DFT results

Formula; Symmetry; System; Method; Remark; Result
MgNiTe2; P-3m1; -; r²SCAN with the gap of HSE06, with independent particles; -; "imaginary refractive index k of the film at 248 nm 1.78; film n at 248 nm 3.01"
Mo3MnB4; Pm, #6; -; r²SCAN; -; total magnetic moment per atom 0.00 μ_B/atom
YPd; Cmcm, #63; -; r²SCAN; -; total magnetic moment per atom 0.00 μ_B/atom
NaScHfO4; Pmc21, #26; -; r²SCAN; -; bulk elastic modulus 127 GPa
Y2TeSe2; Immm, #71; temperature: 300; PBEsol; -; c-axis lattice thermal conductivity at room temperature (BTE, PBEsol) 1.74 W/m-K
defect chalcopyrite ZnAl2Te4; -; (101) slab; r²SCAN; may be polar; surface formation energy 0.39 J/m2
CuZn3InS5; C2221; -; HSE06; -; calculated minimum direct band gap 2.19 eV
Tb3Ni4Si4; Immm; (101) surface, no spin; r²SCAN; -; surface formation energy 1.71 J/m2